* bare α-quartz SiO2(0001), closed by siloxane bridges, recoil ejection of O from the surface, kick 50° from the outward normal at a random open azimuth to the O atom, which has 2 O-Si bonds to the surface and is outermost, 1.44 nm² cell at 0 K: HSE06 on r2SCAN geometries (remark: not checked against measurements) frozen-atom removal energy (to take neutral O far away with every atom frozen) 8.78 eV
* clean TiN(100) surface with an adsorbed Pt_2 cluster, most stable structure located, not reacted with the substrate: r2SCAN+rVV10 (remark: this method missed its lab check) binding energy per atom against isolated adatoms (positive if bound) 0.32 eV, energy to detach one atom as an isolated adatom 0.65 eV, energy per atom relative to the bulk metal 1.49 eV, binding energy per atom against free atoms (positive if bound) 4.62 eV
* bare Ru(0001) surface versus a methylated amorphous SiO2 surface used to model SiOCH, with 2.8 Si-CH3 and 1.4 OH per nm², initial uptake of (2,4-dimethylpentadienyl)(ethylcyclopentadienyl)ruthenium after the inhibitor trimethoxy(propyl)silane (100 Pa; a full layer wherever it stays), precursor gas at 10 Pa: transition-state theory on rev-vdW-DF2//r2SCAN+rVV10 (no better than guessing on published processes) (remark: this method missed its lab check on sticking probabilities; first steps on ideal surfaces, not a film's selectivity; one patch of a glass that a learned potential made; the limits are for a further step that takes 1 s or no time; the slab may have a lower form; this approach missed its lab check on selectivity; uptake on Ru(0001) may be too high; uptake on SiOCH may be too low) lower limit of log10 of the uptake rate on Ru(0001) over that on SiOCH (150 °C) -7.8, upper limit of log10 of the uptake rate on Ru(0001) over that on SiOCH (150 °C) -6.4
* the reaction Zn(C2H5)(hfac)* → Zn(C2H5)* + hfac* on Rh(111), hfac: hexafluoroacetylacetonate: harmonic transition-state theory on RPBE//rev-vdW-DF2 (remark: the reactant is unbound in this method, so this means little) log10 of the forward rate constant in s⁻¹ (200 °C) 12.7, log10 of the forward rate constant in s⁻¹ (300 °C) 12.8, log10 of the forward rate constant in s⁻¹ (400 °C) 12.8